DFT results

* La2Rh4GaSn3 intermetallic (C222), tin-site bismuth (4-fold site), 1 out of 9: HSE (remark: doubtful: it includes the strain energy of another functional's geometry) substitution energy 0.41 eV
* mercury zinc selenide Hg3ZnSe4 (I-42m), (1 0 0) facet, d_slab = 12.0 Å: PET-MAD-S 1.6 (machine-learned potential) surface energy σ 0.41 J/m²
* In2Sb2Te5S (Cm): HSE06+D3(BJ) calculated band gap 0.00 eV
* Sr2Mg4Sn3Bi intermetallic (P-4m2), neutral magnesium vacancy defect (site 2 of 3), 30 atoms per supercell: r2SCAN+SOC (remark: doubtful) average DOS within approximately ±0.4 eV of the Fermi level 0.276 states/eV per atom
* Y2PtZn5 intermetallic (P21/m), neutral zinc-on-platinum antisite defect, 32 atoms per supercell: r²SCAN mean radial displacement of the defect's first coordination shell (positive outward) -0.067 angstrom, maximum atomic displacement in the host lattice 0.139 angstrom
* nickel tin antimonide Ni2SnSb (Pbcm), (0 1 0) facet, d_slab = 10.2 Å: r2SCAN+rVV10 (remark: doubtful: it includes the strain energy of another functional's geometry) surface energy σ 1.37 J/m²
* magnesium cadmium zinc oxide Mg6CdZnO8 (Cmmm), neutral oxygen vacancy defect (next to 2 Cd, 2 Mg and 2 Zn), 32-atom cell, μi = μi(pure element): DFT-LDA defect formation enthalpy ΔHf 4.02 eV
* CaPdIn2 intermetallic (Cmcm), (0 0 1) facet, d_slab = 3.9 Å: r²SCAN surface energy σ 1.11 J/m²
* Ta2Co3Al3 (P-4m2): PET-OMat-S (machine-learned potential) average volume per atom 13.9 Å^3/atom
* Sc3Rh2Ag intermetallic (P4/mmm), neutral rhodium vacancy defect, 24-atom cell, μi = μi(pure element): GGA-PBEsol (remark: doubtful) defect formation enthalpy ΔHf 2.50 eV
* niobium telluride NbTe2, sheet: r²SCAN unit-cell edge length a 3.713 angstrom, vertical height h between the lowest and highest atoms 3.637 angstrom
* Cd4SSe3 (Amm2), neutral selenium-on-sulfur antisite defect, 32-atom cell, μi = μi(pure element): GGA-PBEsol defect formation enthalpy ΔHf 0.11 eV